Simulation summary

Crystal & Case & Theory & Remark & Result \\
\hline
SiCH2CHCH2 adsorbed on the Ni/Si-terminated NiSi(111) surface & - & RPBE//rev-vdW-DF2 & the same calculation in rev-vdW-DF2 missed its lab check; a pose that displaces a surface atom is lower & reaction energy to form it from the gases CH4, SiH4 and H2 2.60 eV \\
interstitially incorporated N2 molecule in amorphous indium-zinc oxide (In:Zn molar ratio of 1:2) & void-adjacent site where it sits as molecular N2 in charge state 0, neither N bonded to a metal, EF at the CBM, relative to N2 gas & DD-PBE0 & a learned potential made the glass; not checked against measurements; without dispersion; one site in one model & energy of formation for charge state 0 1.59 eV \\